Simulation summary

Within r2SCAN+rVV10, Pd₂Se₃ (Pmmn) is found to have a number of electrons in occupied 4d states per Pd atom of 9.0, an occupied Pd 4d band center relative to the valence band maximum of -3.14 eV, a number of electrons in occupied 4p states per Se atom of 4.2 and an occupied Se 4p band center relative to the valence band maximum of -3.89 eV.
CrKP₂O₇ (P2₁/c) was studied in r2SCAN+U, where its number of electrons in occupied 3p states per K atom equals 6.0, its occupied K 3p band center relative to the valence band maximum equals -11.60 eV, its number of electrons in occupied 3d states per Cr atom equals 4.0, its occupied Cr 3d band center relative to the valence band maximum equals -2.14 eV, its number of electrons in occupied 3p states per P atom equals 1.1 and its occupied P 3p band center relative to the valence band maximum equals -5.84 eV.
Cs2RbPtO2 (Pnnm) was studied in r2SCAN+rVV10, where its number of electrons in occupied 2p states per O atom equals 5.1 and its occupied O 2p band center relative to the valence band maximum equals -3.36 eV.
Ag₇MgSr₂ (P4̄m2) was studied in DFT-r2SCAN, where its number of electrons in occupied 4d states per Ag atom equals 9.9 and its occupied Ag 4d band centre relative to EF equals -4.90 eV.